Crystal & Space group & Functional & Result \\
\hline
sodium magnesium fluoride & Pnma, No. 62 & DFT (PBE) & net magnetic moment 0.00 μB per atom \\
P$_{4}$N$_{3}$Cl$_{11}$ & P1, No. 1 & r2SCAN+D4 & density 2.02 g/cm³ \\